With r2SCAN meta-GGA, we obtain for Al2Ir3Ta (P4/mmm) an a-axis lattice constant of 2.915 angstrom, a c-axis length of 10.02 angstrom, a ρ of 15.83 g/cm³, a ⟨dNN⟩ of 2.614 angstrom and an average nearest-neighbor distance around Ta (CN = 12) of 2.845 angstrom. Calculations on CuNb5 (P4/mmm) with MACE-MPA-0 (machine-learned potential) yield a V/N of 17.3 Å³ per atom. Calculations on AuTa (P4/nmm) (2:2 superlattice) with DFT-LDA yield a density of states within about 0.4 eV of the Fermi energy of 0.810 states/eV per atom. Calculations on HfTa2Pt2S10 (C2/m) with r²SCAN+D3(BJ) yield an a-axis lattice constant of 13.07 angstrom, a b-axis length of 3.479 angstrom, a c-axis length of 13.26 angstrom, a ρ of 6.901 g/cm³, a ⟨dNN⟩ of 2.412 angstrom and a conventional-cell β of 93.14 deg. With PET-OMat-S (machine-learned potential), we obtain for NiZrF6 (Fm-3m) (+1.5% biaxial strain in the (001) plane) (remark: without LO-TO splitting) a highest optical phonon frequency at Γ of 634 cm^-1. Calculations on GaMgRu (Pmmm) with HSE06 hybrid DFT yield a computed bandgap energy of 0.00 eV. Calculations on Nb2O6Pb (C2/m) ((001)-plane biaxial strain: +3%) with MACE-MPA-0 (machine-learned potential) yield an E_strained − E_unstrained of 14.70 meV atom⁻¹ and an average in-plane stress (tensile positive) of 5.069 GPa. Calculations on Ga2Al3P4As (Imm2) (at 2 GPa) with RS-DDH yield a computed minimum direct band gap of 2.235 eV. With r2SCAN meta-GGA, we obtain for AgCsCu3K3 (Pmm2) an E_form of 0.31 eV/atom. With SG4, we obtain for CuGa3P2Se2 (P-4m2) a harmonic mean of the directional hole effective masses of 0.209 mₑ, a G_VRH of 38.09 GPa, a VRH Young's modulus of 98.26 GPa, an elastic stiffness c11 of 137.9 GPa and an elastic stiffness c12 of 35.09 GPa. With PET-OMat-S (machine-learned potential), we obtain for AlCr2Fe (Pmmm) ((001)-plane biaxial strain: +2.4%) (remark: without LO-TO splitting) a highest optical phonon frequency at Γ of 411 cm^-1. Calculations on Br2Li5N (Immm) with PET-OMat-S (machine-learned potential) yield a V/N of 17.5 Å³ per atom. With HSE06 hybrid DFT, we obtain for AlCu2GeLa2 (P-6m2) (fixed La2Cu2GeSn cell) a computed bandgap energy of 0.00 eV. Calculations on Al2As6Ga3In (Cm) with GGA-PBEsol yield an E_form of -0.32 eV/atom. Calculations on AgAu2ScSi2 (Amm2) with r²SCAN+SOC yield a density of states within about 0.4 eV of the Fermi energy of 0.284 states/eV per atom. Calculations on Cd3S2Te (Cmc21) with r²SCAN-L yield an E_form of -0.69 eV/atom. Calculations on CGe6Si (P3m1) ((0001) plane strained biaxially by +1.5%, remaining dimensions unchanged) with DFT-LDA yield a density of states within about 0.2 eV of the Fermi energy of 0.090 states/eV per atom. With GGA-PBEsol, we obtain for CHf3N3Zr (Pmmm) a ρ of 12.11 g/cm³, a ⟨dNN⟩ of 2.259 angstrom, an a-axis lattice constant of 3.207 angstrom, a b-axis length of 4.529 angstrom, a c-axis length of 6.427 angstrom and a ⟨dNN⟩ (Zr site, 6-fold coordination) of 2.280 angstrom. Calculations on FRb3Te (Pm-3m) with HSE06 hybrid DFT yield a lowest ω_opt(Γ) (< 0 if imaginary) of 46.99 cm^-1. Calculations on RbKNaAs (P63mc) with PET-OMAD-S (machine-learned potential) yield an E_form of -0.34 eV/atom. Calculations on Ge2S2Sc2Te3 (R3m) with rVV10 (remark: without LO-TO splitting) yield a highest optical phonon frequency at Γ of 337 cm^-1. With r2SCAN meta-GGA, we obtain for AsGe2PRu4Sr2 (Amm2) ((100) plane strained biaxially by +2%, remaining dimensions unchanged) (remark: without LO-TO splitting) a highest optical phonon frequency at Γ of 375 cm^-1. Calculations on NaAu2PSe4 (I222) (at 1.5 GPa) with HSE06 hybrid DFT yield a V/N of 25.3 Å³ per atom. With r2SCAN meta-GGA, we obtain for AuKS2 (P4/mbm) (remark: without LO-TO splitting) a highest optical phonon frequency at Γ of 331 cm^-1.